Simulation summary

Formula	Space group	System	Method	Remark	Result	measured
CS2	Pbcn	at 2 GPa	r2SCAN+D3(BJ)-ATM+SOC	-	volume 22.2 Å³/atom	-
ordered WSe1.5Te0.5	P-6m2	-	SCAN+rVV10	doubtful: it includes the strain energy of another functional's geometry	formation energy -0.37 eV/atom	-
LiBi2NbO6	R3	-	r2SCAN meta-GGA	-	theoretical smallest direct gap 3.524 eV	-
Yb2AgAuIn4	Amm2	-	DFT (PBEsol)	doubtful: the average over energy may be far from the value at the Fermi level itself, and can even change the other way	density of states within about 0.2 eV of the Fermi level 2.172 states/eV per atom	-
Ni12AlP3	P4/mmm	-	HSE06 hybrid DFT	-	density of states within about 0.4 eV of the Fermi level 0.398 states/eV per atom	-
Ga2SnGeSb2Te8	Pm	-	r2SCAN+rVV10	-	volume 30.1 Å³/atom	-
Ni5GaP	P4/mmm	-	DFT (PBEsol)	-	elastic constant C33 324.2 GPa; elastic constant C44 111.3 GPa; Poisson's ratio (Hill average) 0.296; longitudinal speed of sound in a polycrystal 6.418 km/s; transverse speed of sound in a polycrystal 3.452 km/s; elastic Debye temperature 513.4 K	-
BaCo2Si	P63/mmc	-	r2SCAN meta-GGA	-	density of states within about 0.2 eV of the Fermi level 0.351 states/eV per atom; spin polarisation near the Fermi level 5.93 %; largest spin moment on one atom 1.706 μB	-
Ba4BiI5	Immm	-	PET-OMat-S+D3(BJ) (machine-learned potential)	-	formation energy -1.82 eV/atom	-
CuCrCl3Br	P1	-	HSE06 hybrid DFT	not the ground state	volume 29.2 Å³/atom	-
K2HfPoO6	Fm-3m	-	AM05	-	bulk modulus 117 GPa	-
Pb2CoTeO6	R-3	+3.6% uniaxial strain along [0001]	r2SCAN meta-GGA	-	net magnetic moment 0.30 μB/atom	-
Pt3Cu4	R3m	-	r2SCAN meta-GGA	-	density of states within about 0.2 eV of the Fermi level 0.451 states/eV per atom	-
SrSn3Ti4O12	Amm2	ε_[010] = -0.5%, uniaxial	r2SCAN meta-GGA	-	longest distance from Sn to its first shell of neighbours 2.353 Å; mean transverse strain 0.292 %	-
ordered In0.25Al0.75P	Amm2	-1% equibiaxial strain in (100)	MACE-MPA-0 (machine-learned potential)	-	energy relative to the unstrained cell 2.414 meV/atom; mean in-plane stress, positive in tension -1.752 GPa	-
Mn3Si	Pm-3m	-	r2SCAN meta-GGA	-	density 6.367 g/cm³; mean distance to the nearest neighbour 2.610 Å; lattice constant a 3.692 Å; mean distance from the Si site to its 12 nearest neighbours 2.610 Å	Mn3Si (Fm-3m): density 6.72 g/cm³